Computed values

[BEEF-vdW] orthorhombic Cu2GeSe3 (Imm2, no. 44), +2.25% uniaxial strain along [010]: mean density of states in a window of roughly ±0.2 eV centred on EF = 0.141 states/eV per atom
[PBEsol+SOC] FeCo5Al4 intermetallic (P4/mmm, no. 123), at 20 GPa: mean density of states in a window of roughly ±0.2 eV centred on EF = 0.449 states/eV per atom, largest atomic spin magnetic moment = 2.651 Bohr magnetons, magnitude of the largest atomic orbital magnetic moment = 0.045 Bohr magnetons
[LAK] CuInSn intermetallic (P4mm, no. 99), at 4 GPa: mean density of states in a window of roughly ±0.2 eV centred on EF = 0.355 states/eV per atom
[HSE06] NiMoSb2 (P63/mmc): mean density of states in a window of roughly ±0.2 eV centred on EF = 0.282 states/eV per atom, Voigt–Reuss–Hill shear modulus = 72.79 GPa, Young's modulus E in the Hill approximation = 187.2 GPa, stiffness matrix element C11 = 204.2 GPa, stiffness matrix element C12 = 101.2 GPa, stiffness matrix element C13 = 119.5 GPa